DFT results

Mg3ZnO4 (Imm2), (100) surface plane, 3.5-Å-thick slab
functional: mBEEF
electron affinity: 2.76 eV

V2CdBr6, neutral vacancy on the Br sublattice (next to 3 V) in a sheet, 27-atom simulation cell
functional: r2SCAN+rVV10
remark: not the ground state
electron affinity: 3.35 eV